monoclinic ZrO2 in P21/c, Sc on Zr's site next to Ta on Zr's site, charge -1, spin 1/2, about C1 symmetry, nucleus: Zr with 7 O at 2.06 to 2.26 Å, 3.47 Å from the atom with the most spin
functional: r2SCAN on HSE06 geometries
remark: not checked against measurements
⁹¹Zr quadrupole coupling constant C_Q: -22.2 MHz